Calculated properties

zinc-blende Ge0.5Si0.5 (F-43m, cubic), Er-on-Ge substitution by r2SCAN meta-GGA => Q_Bader(Er), q = +1 1.48 e, Q_Bader(Er), q = 0 1.56 e, Q_Bader(Er), q = -1 1.57 e